Simulation summary

Mg2(SeO3)F2 (Pnma) / r2SCAN / shear modulus 53.4 GPa / Young's modulus 130 GPa / Poisson ratio 0.22 / density 3.78 g/cm³ / hydrostatic bulk modulus 76.5 GPa / universal anisotropy index 0.16
InZnYSe₃ (Cmcm) / r2SCAN+rVV10 / shear modulus 12.2 GPa / Young's modulus 32.5 GPa / Poisson ratio 0.33 / density 5.36 g/cm³ / hydrostatic bulk modulus 30.1 GPa / universal anisotropy index 18